Simulation summary

Sn7GeO16 (space group Immm, No. 71) | r²SCAN + spin-orbit coupling | undoped Seebeck coefficient with scattering by density of states (900 K): -990 μV/K
Y3ZrN4 (space group Cmmm, No. 65) | DFT (r2SCAN) | phonon-limited resistivity at 300 K: 17.0 μΩ cm
BiMnS2Br (space group C2/m) | DFT (r2SCAN) | volume: 23.7 Å³/atom
Rb2S2 (space group Immm, No. 71) | r²SCAN+rVV10 | rms displacement at 298 K (Rb, a): 0.188 Å | rms displacement at 298 K (Rb, b): 0.167 Å | rms displacement at 298 K (Rb, c): 0.161 Å | rms displacement at 298 K (S, a): 0.191 Å | rms displacement at 298 K (S, b): 0.153 Å | rms displacement at 298 K (S, c): 0.172 Å
stannite Cu2HgGeS4, CB electrons | r²SCAN + spin-orbit coupling (remark: The undoped crystal's own electrons and holes change the coefficient by 10 μV/K or more up to 10¹⁸ per cm³ at 600 K and up to 10¹⁹ at 900 K, and the second set's often at heavier doping and lower temperature too. Those values hang on the gap, and on giving electrons and holes the same relaxation time. r2SCAN usually makes a gap too narrow. HSE06 gives these bands a gap of 1.09 eV) | Seebeck coefficient at 900 K (doping 1e+18 per cm³): -126 μV/K | Seebeck coefficient at 900 K (doping 1e+19 per cm³): -158 μV/K | Seebeck coefficient at 900 K (doping 1e+20 per cm³): -112 μV/K
BaPtV2O8 (space group P-3), at 600 K | DFT (r2SCAN) | median free path (heat carriers): 4.7 nm | median speed (heat carriers): 2.1 km/s | median lifetime (heat carriers): 2.3 ps
SrCa3V4O12 (space group Pm, No. 6) | r²SCAN+U | net moment: 0.00 μB/atom
Ti3O3N2 (space group Cm), electrons | r²SCAN + spin-orbit coupling | Seebeck coefficient at 900 K (doping 1e+18 per cm³): -695 μV/K | Seebeck coefficient at 900 K (doping 1e+19 per cm³): -497 μV/K | Seebeck coefficient at 900 K (doping 1e+20 per cm³): -300 μV/K | Seebeck coefficient at 900 K (doping 1e+21 per cm³): -113 μV/K
NbBr4 (space group C2/m, No. 12) | r²SCAN + spin-orbit coupling (remark: The undoped crystal's own electrons and holes change the coefficient by 10 μV/K or more up to 10¹⁸ per cm³ at 600 K and up to 10¹⁹ at 900 K, and the second set's often at heavier doping and lower temperature too. Those values, of which some even have their sign reversed, hang on the gap, and on giving electrons and holes the same relaxation time. r2SCAN usually makes a gap too narrow. HSE06 gives these bands a gap of 1.75 eV; The holes are so heavy that they may hop rather than move in bands, which the calculation assumes) | undoped conductivity over relaxation time (best conducting, 600 K): 0.00058 ×10¹⁸ per Ω m s | undoped conductivity over relaxation time (best conducting, 900 K): 0.020 ×10¹⁸ per Ω m s | undoped conductivity over relaxation time (second, 600 K): 0.00053 ×10¹⁸ per Ω m s | undoped conductivity over relaxation time (second, 900 K): 0.018 ×10¹⁸ per Ω m s | undoped conductivity over relaxation time (third, 600 K): 0.00027 ×10¹⁸ per Ω m s | undoped conductivity over relaxation time (third, 900 K): 0.0097 ×10¹⁸ per Ω m s
Ag(C4H4N2)(NO2) (space group C2/c, No. 15) | r²SCAN+rVV10 and r²SCAN | strongest infrared line: 1257 cm-1 | strongest infrared line's intensity: 866 km/mol | total infrared intensity: 1840 km/mol | highest polar longitudinal frequency: 3191 cm-1
MgMnGa2O6 (space group R3, No. 146) | r²SCAN+U | isochoric specific heat at 298 K: 0.572 J/(g K)
HgCdS2 (space group Pmn21), holes | HSE06 + spin-orbit coupling | Seebeck coefficient at 900 K (doping 1e+18 per cm³): 706 μV/K | Seebeck coefficient at 900 K (doping 1e+19 per cm³): 510 μV/K | Seebeck coefficient at 900 K (doping 1e+20 per cm³): 317 μV/K | Seebeck coefficient at 900 K (doping 1e+21 per cm³): 143 μV/K
CaTaAsO6 (space group P-31c) | DFT (r2SCAN) | vibrational free energy (50 K): 73 meV/atom | vibrational free energy (100 K): 71 meV/atom | vibrational free energy (200 K): 63 meV/atom | vibrational free energy (298 K): 48 meV/atom | vibrational free energy (600 K): -33 meV/atom | vibrational free energy (1000 K): -194 meV/atom
AlWO4 (space group C2/m, No. 12), O 1s core level, reference: IrO2, in space group 136 | DFT (r2SCAN) | binding energy from the valence band top: 529.73 eV | binding energy shift: -0.27 eV | initial state part of the shift: -1.82 eV | screening part of the shift: 1.55 eV
ZnSnP14 (space group Pnma, No. 62) | r²SCAN + spin-orbit coupling (remark: The undoped crystal's own electrons and holes change the coefficient by 10 μV/K or more up to 10¹⁸ per cm³ at 900 K, and the second set's often at heavier doping and lower temperature too. Those values hang on the gap, and on giving electrons and holes the same relaxation time. r2SCAN usually makes a gap too narrow. In the DFT code and without spin-orbit coupling, HSE06 gives these bands a gap of 1.88 eV) | undoped Seebeck coefficient (900 K): -406 μV/K
Ba2SiP2 (space group P21/c, No. 14), CB electrons | HSE06 + spin-orbit coupling | Seebeck coefficient at 300 K (doping 1e+18 per cm³): -456 μV/K | Seebeck coefficient at 300 K (doping 1e+19 per cm³): -263 μV/K | Seebeck coefficient at 300 K (doping 1e+20 per cm³): -104 μV/K | Seebeck coefficient at 300 K (doping 1e+21 per cm³): -31 μV/K
BaSr2CaSb2O (space group I4mm, No. 107), CB electrons | HSE06 + spin-orbit coupling | Seebeck coefficient at 300 K (doping 1e+18 per cm³): -342 μV/K | Seebeck coefficient at 300 K (doping 1e+19 per cm³): -160 μV/K | Seebeck coefficient at 300 K (doping 1e+20 per cm³): -48 μV/K
Ba4Ta2O9 (space group P63/m), electrons | r²SCAN + spin-orbit coupling | Seebeck coefficient at 300 K (doping 1e+18 per cm³): -615 μV/K | Seebeck coefficient at 300 K (doping 1e+19 per cm³): -417 μV/K | Seebeck coefficient at 300 K (doping 1e+20 per cm³): -224 μV/K | Seebeck coefficient at 300 K (doping 1e+21 per cm³): -62 μV/K
WRu3 (space group P63/mmc, No. 194) | DFT (r2SCAN) | resistivity at 300 K (a): 37 μΩ cm | resistivity at 300 K (c): 19 μΩ cm
Ca3Se2S (space group Immm, No. 71) | r²SCAN and r²SCAN+rVV10 | electronic permittivity: 4.95 | ionic permittivity: 5.90 | refractive index: 2.22 | birefringence: 0.002 | reflectance below the gap: 0.144 | electronic polarisability: 20.2 Å³ per formula unit
FeGaIrO6 (space group P-31c), at 300 K | r²SCAN+U | median free path (heat carriers): 37 nm | median speed (heat carriers): 3.1 km/s | median lifetime (heat carriers): 9.6 ps
BaSrTeS (space group R3m, No. 160) | r²SCAN+rVV10 and r²SCAN (remark: signs depend on the cell's orientation) | piezoelectric strain coefficient (d15): 1.6 pC/N | piezoelectric strain coefficient (d22): -1.3 pC/N | piezoelectric strain coefficient (d31): 1.3 pC/N | piezoelectric strain coefficient (d33): -1.4 pC/N
B8O (space group Cm, No. 8), free holes | HSE06 + spin-orbit coupling | highest power factor over relaxation time (300 K): 18 ×10¹⁰ W/(m K² s) | highest power factor over relaxation time (600 K): 47 ×10¹⁰ W/(m K² s) | highest power factor over relaxation time (900 K): 76 ×10¹⁰ W/(m K² s)
SnNb3S6 (space group P6322, No. 182), CB electrons | HSE06 + spin-orbit coupling | Seebeck coefficient at 300 K (doping 1e+18 per cm³): 12 μV/K | Seebeck coefficient at 300 K (doping 1e+19 per cm³): 12 μV/K | Seebeck coefficient at 300 K (doping 1e+20 per cm³): 12 μV/K | Seebeck coefficient at 300 K (doping 1e+21 per cm³): 15 μV/K